According to r2SCAN+rVV10, Sr₂LaFe₂RuO₉ (P3̄m1, trigonal) (remark: doubtful: it includes the strain energy of another functional's geometry) has an energy of mixing from Sr2LaFe3O9 and Sr2LaRu3O9 in the P-3m1 structure of -26.26 meV/atom.